Calculated properties

| compound | space group | system | theory | remark | result |
|---|---|---|---|---|---|
| Nb3Si5C6Ge2 | P3m1 | - | r2SCAN+rVV10 | - | volume per atom 13.3 Å3/atom |
| h-BN | P63/mmc | -4.5% biaxial strain in the (0001) plane, other dimensions held | LDA | - | electron band mass 0.50 m0 |
| Ta2CoIrGe2 | Pmc21 | ε_biax = +2.4% in the (100) plane | PBEsol | - | strain energy per atom 16.18 meV/atom; average in-plane stress (σ_xx + σ_yy)/2 (tensile > 0) 7.194 GPa |
| MnAu6Zn | C2/m | - | LDA | - | density of states N(E) averaged over approximately E_F ± 0.2 eV 0.403 states/eV per atom; spin polarisation near the Fermi level -26.51 %; max. atomic spin moment m_s 3.787 μB |
| CBr2O4 | Pna21 | - | PBEsol | doubtful: it includes the strain energy of another functional's geometry | formation energy -0.43 eV atom⁻¹ |
| Ni3Pd3InSn | Pm | - | PBEsol | - | volume per atom 14.2 Å3/atom |
| Be2CuGaTe4 | I-42m | - | PBEsol | - | electron band mass 0.33 m0 |
| W3N | P6322 | under 12 GPa pressure | r2SCAN | - | volume per atom 12.9 Å3/atom |
| TaNb3Mo3Al | R3 | - | PBEsol | - | formation energy -0.13 eV atom⁻¹ |
| Mo2Al3 | I4/mmm | - | OFR2 | - | density of states N(E) averaged over approximately E_F ± 0.2 eV 0.511 states/eV per atom |
| Cs2SiCl5Br | I4mm | - | PBEsol | - | Debye temperature Θ_D from the average sound velocity 146.1 K |
| YAuTe2 | R-3m | - | r2SCAN | - | mass per unit volume 7.807 g cm⁻³; avg. NN distance r_NN 3.048 Å; unit-cell edge length a 4.409 Å; c-axis lattice parameter 20.51 Å; mean distance between the yttrium site and the 6 closest atoms 3.104 Å |